Calculated properties

* ZrSiP2 in Pm: DFT-PBEsol V/N 16.4 Å3/atom
* MgCd3Pd6Si2 in R3m: DFT-r2SCAN V/N 16.3 Å3/atom
* YScRuAg in P4mm: PBEsol+DMFT largest persistent d-electron local moment in the paramagnet 0.037 Bohr magnetons, largest instantaneous d-electron local moment 1.450 Bohr magnetons, m*/m_band 1.030
* RbK2Cu3AsP in R3m: DFT-PBEsol V/N 23.7 Å3/atom
* HgCd2S2Te in P3m1: r2SCAN+D3(BJ)+SOC formation energy -0.55 eV atom⁻¹
* Na4Br3I in Pm-3m: r2SCAN+SOC formation energy -1.80 eV atom⁻¹
* Zn4SSeTe2 in R3m: HLE16 m_h* (harmonic average over directions) 0.409 m₀
* Ge2Bi2S5 in P-3m1: HLE16 (remark: doubtful) m_h* (harmonic average over directions) 0.612 m₀
* In6NP4As in R3, (0001) in-plane biaxial strain of +2%: DFT-PBEsol (remark: doubtful: the gap is so narrow that the bands may be crossed or inverted) calculated electronic band gap 0.03 eV
* In2Ga3As5 in Imm2: DFT-r2SCAN minimum optical phonon frequency ω_min at the Γ point (imaginary modes negative) 49.62 cm^-1, direction-averaged lattice contribution to the thermal conductivity at 300 K 15.44 W m-1 K-1, direction-averaged lattice contribution to the thermal conductivity at 300 K with every element isotopically pure 15.54 W m-1 K-1
* Hg7S2Se2Te3 in R3m: Stillinger-Weber (force field) minimum optical phonon frequency ω_min at the Γ point (imaginary modes negative) 17.51 cm^-1
* ZnAl2B6 in P6/mmm: TM formation energy 0.00 eV atom⁻¹
* LaMnCoGe2 in I-4m2: HSEsol calculated electronic band gap 0.00 eV
* LiVOsGe in F-43m: PET-MAD-S 1.6 (machine-learned potential) VRH shear modulus G 71.34 GPa, Young's modulus (Voigt–Reuss–Hill average) 188.6 GPa, elastic constant C11 231.1 GPa, elastic constant C12 148.8 GPa, elastic constant C44 103.1 GPa, Poisson's ratio (Hill) 0.322
* zincblende strontium oxide: r2SCAN+D4 maximum zone-centre vibrational frequency of the computational cell 426.3 cm^-1
* SrCa2LaRu in P4/mmm: DFT-HSE06 (remark: without LO-TO splitting) ω_max(Γ) 182 cm^-1